Computed values

[HSE06 on r2SCAN geometries] amorphous indium-gallium oxide (1:2 In:Ga), O atom (bonded to 1 In and 2 Ga; 3.17 Å from the defect) at interstitial H (charge +1; as a hydroxyl; nearest metals Ga at 2.4 Å, Ga at 2.5 Å, In at 3.0 Å, Ga at 3.2 Å and Ga at 3.3 Å) (remark: such values missed their lab check; a learned potential made the glass; includes a lasting rearrangement of the glass): ¹⁷O quadrupole coupling constant (C_Q) = 5.59 MHz
[HSE06 on r2SCAN geometries] a-In–Ga–Zn–O with cation ratio In:Ga:Zn = 1:4:1, O atom (neighbours Ga at 1.85 Å (which has 3 O), Ga at 1.89 Å (4 O), Ga at 1.90 Å (5 O); 2.15 Å from the defect) at an O vacancy holding one H (charge +1; as H on metal; the missing O was bonded to 3 Ga; nearest metals Ga at 1.7 Å, Ga at 1.9 Å, Ga at 2.4 Å, Ga at 3.6 Å and Ga at 3.8 Å) (remark: such values missed their lab check; a learned potential made the glass): ¹⁷O quadrupole coupling constant (C_Q) = 6.44 MHz, quadrupolar asymmetry = 0.04